When N on O's site next to Sn on Si's site in α-quartz SiO2 (P3221) (in its lowest form at each charge) is calculated with DFT-HSE06 (remark: not checked against measurements), the change in formation energy at a hydrostatic volume change of -1.5% (charge -1, Fermi level at the valence band top) is 54 meV, the change in formation energy at a hydrostatic volume change of +1.5% (charge -1, Fermi level at the valence band top) is -52 meV, the change in formation energy at -2% biaxial strain in the (001) plane (charge -1, Fermi level at the valence band top) is 163 meV, the change in formation energy at +2% biaxial strain in the (001) plane (charge -1, Fermi level at the valence band top) is -160 meV, the change in formation energy at -1% strain under uniaxial stress along [100] in the most favourable orientation (charge -1, Fermi level at the valence band top) is -1 meV and the change in formation energy at +1% strain under uniaxial stress along [100] in the most favourable orientation (charge -1, Fermi level at the valence band top) is -78 meV.
When magnesium incorporated on the indium sublattice paired with silicon incorporated on the indium sublattice (Mg_In–Si_In) in zinc-blende indium phosphide (No. 216) (in its lowest form at each charge) is calculated with DFT-HSE06, the change in formation energy at a hydrostatic volume change of -1.5% (charge 0) is -132 meV, the change in formation energy at a hydrostatic volume change of +1.5% (charge 0) is 125 meV, the change in formation energy at -2% biaxial strain in the (001) plane in the most favourable orientation (charge 0) is -178 meV, the change in formation energy at +2% biaxial strain in the (001) plane in the most favourable orientation (charge 0) is 133 meV, the change in formation energy at -1% strain under uniaxial stress along [110] in the most favourable orientation (charge 0) is -43 meV and the change in formation energy at +1% strain under uniaxial stress along [110] in the most favourable orientation (charge 0) is 30 meV.
When silicon incorporated on the boron sublattice paired with silicon incorporated on the boron sublattice (Si_B–Si_B) in c-boron nitride (in its lowest form at each charge) is calculated with DFT-HSE06 (remark: not checked against measurements), the change in formation energy at a hydrostatic volume change of -1.5% (charge +1, Fermi level at the valence band top) is 530 meV, the change in formation energy at a hydrostatic volume change of +1.5% (charge +1, Fermi level at the valence band top) is -514 meV, the change in formation energy at -2% biaxial strain in the (001) plane in the most favourable orientation (charge +1, Fermi level at the valence band top) is 1131 meV, the change in formation energy at +2% biaxial strain in the (001) plane in the most favourable orientation (charge +1, Fermi level at the valence band top) is -917 meV, the change in formation energy at -1% strain under uniaxial stress along [110] in the most favourable orientation (charge +1, Fermi level at the valence band top) is 256 meV and the change in formation energy at +1% strain under uniaxial stress along [110] in the most favourable orientation (charge +1, Fermi level at the valence band top) is -260 meV.
When Zn on Al's site in rhombohedral LaAlO3 (R-3c) (in its lowest form at each charge) is calculated with DFT-HSE06 (remark: rough, as the host's stress is far from linear; the supercell may bias an open shell's anisotropy; not checked against measurements), the change in formation energy at a hydrostatic volume change of -1.5% (charge +1, Fermi level at the valence band top) is 145 meV, the change in formation energy at a hydrostatic volume change of +1.5% (charge +1, Fermi level at the valence band top) is -146 meV, the change in formation energy at -1% strain under uniaxial stress along [100] in the most favourable orientation (charge +1, Fermi level at the valence band top) is 101 meV and the change in formation energy at +1% strain under uniaxial stress along [100] in the most favourable orientation (charge +1, Fermi level at the valence band top) is -25 meV.
When selenium on a lattice site paired with interstitial nickel (Se_Si–Ni_i) in diamond cubic silicon (in its lowest form at each charge) is calculated with DFT-HSE06, the change in formation energy at a hydrostatic volume change of -1.5% (charge +1, Fermi level at the valence band top) is 94 meV, the change in formation energy at a hydrostatic volume change of +1.5% (charge +1, Fermi level at the valence band top) is -92 meV, the change in formation energy at -2% biaxial strain in the (001) plane in the most favourable orientation (charge +1, Fermi level at the valence band top) is 135 meV, the change in formation energy at +2% biaxial strain in the (001) plane in the most favourable orientation (charge +1, Fermi level at the valence band top) is -58 meV, the change in formation energy at -1% strain under uniaxial stress along [110] in the most favourable orientation (charge +1, Fermi level at the valence band top) is 74 meV and the change in formation energy at +1% strain under uniaxial stress along [110] in the most favourable orientation (charge +1, Fermi level at the valence band top) is -24 meV.
We ran DFT-HSE06 on copper incorporated on the gallium sublattice (Cu_Ga) in cubic gallium antimonide (in its lowest form at each charge) (remark: not checked against measurements) and found that its change in formation energy at a hydrostatic volume change of -1.5% (charge -1, Fermi level at the valence band top) is -42 meV, its change in formation energy at a hydrostatic volume change of +1.5% (charge -1, Fermi level at the valence band top) is 38 meV, its change in formation energy at -2% biaxial strain in the (001) plane in the most favourable orientation (charge -1, Fermi level at the valence band top) is -223 meV, its change in formation energy at +2% biaxial strain in the (001) plane in the most favourable orientation (charge -1, Fermi level at the valence band top) is -180 meV, its change in formation energy at -1% strain under uniaxial stress along [110] in the most favourable orientation (charge -1, Fermi level at the valence band top) is -127 meV and its change in formation energy at +1% strain under uniaxial stress along [110] in the most favourable orientation (charge -1, Fermi level at the valence band top) is -42 meV.
We ran DFT-HSE06 on C on O's site next to Zr on Ga's site in β-Ga2O3 (C2/m) (in its lowest form at each charge) (remark: the pair may not be bound; not checked against measurements) and found that its change in formation energy at a hydrostatic volume change of -1.5% (charge +1, Fermi level at the valence band top) is 197 meV, its change in formation energy at a hydrostatic volume change of +1.5% (charge +1, Fermi level at the valence band top) is -195 meV, its change in formation energy at -2% biaxial strain in the (001) plane (charge +1, Fermi level at the valence band top) is 764 meV, its change in formation energy at +2% biaxial strain in the (001) plane (charge +1, Fermi level at the valence band top) is -617 meV, its change in formation energy at -1% strain under uniaxial stress along [100] (charge +1, Fermi level at the valence band top) is 134 meV and its change in formation energy at +1% strain under uniaxial stress along [100] (charge +1, Fermi level at the valence band top) is -126 meV.
When lanthanum incorporated on the calcium sublattice paired with lanthanum incorporated on the calcium sublattice (La_Ca–La_Ca) in fluorite calcium fluoride (in its lowest form at each charge) is calculated with DFT-HSE06 (remark: the pair may not be bound; not checked against measurements), the change in formation energy at a hydrostatic volume change of -1.5% (charge +2, Fermi level at the valence band top) is 184 meV, the change in formation energy at a hydrostatic volume change of +1.5% (charge +2, Fermi level at the valence band top) is -175 meV, the change in formation energy at -2% biaxial strain in the (001) plane in the most favourable orientation (charge +2, Fermi level at the valence band top) is 495 meV, the change in formation energy at +2% biaxial strain in the (001) plane in the most favourable orientation (charge +2, Fermi level at the valence band top) is -117 meV, the change in formation energy at -1% strain under uniaxial stress along [110] in the most favourable orientation (charge +2, Fermi level at the valence band top) is 62 meV and the change in formation energy at +1% strain under uniaxial stress along [110] in the most favourable orientation (charge +2, Fermi level at the valence band top) is -17 meV.